First-principles data

Formula; Case; Functional; Remark; Result
amorphous InGaZnO4 with 6.9 OH per nm²; band of the O-H stretch of OH bonded to Ga (one mode per cell) at the reacting site after the step O-H* + O-AlMe2* → (O)2AlMe* + CH4 (earlier: AlMe3 monomer binds at O-H and loses Me as CH4), 1.2 nm² cell; r2SCAN+rVV10; "one small patch, and a learned potential made the glass; the product may have lower forms"; avg. bond length (stretching bonds) 0.962 Å
adsorbate-free Al(111); "C atom (in C6H5CoO; bonded to O and Co) of the adsorbed product of the step CoCp(CO)2 → Co(C5H5)(CO)* + CO*, coverage 0.91 per nm²"; RPBE ΔSCF on r2SCAN+rVV10 geometries; "its lab check passed, but had no case like this; the product may have lower forms"; C 1s binding energy (referenced to the Fermi level, calibrated to one measured line) 286.21 eV
rock-salt MgO; sulfur dopant on an oxygen site (S_O), charge +1, spin 1/2, about D2h symmetry, nucleus: Mg with 6 O at 2.07 to 2.18 Å, 4.73 Å from the atom with the most spin, mean of 4 alike; r2SCAN on HSE06 geometries; the isotropic part lacks core polarization; "A_iso(²⁵Mg) 0.61 MHz; ²⁵Mg axial hyperfine parameter b (A∥ = a + 2b) -0.14 MHz"
tetragonal rutile SnO2; cadmium dopant on a tin site (Cd_Sn), charge -1, spin 1/2, about C2h symmetry, nucleus: Cd with 6 O at 2.15 to 2.23 Å, part of the defect, 2.15 Å from the atom with the most spin; DD-PBE0 on HSE06 geometries; -; ∫(ρ↑ − ρ↓) dV over the atom's Voronoi cell 0.145 electrons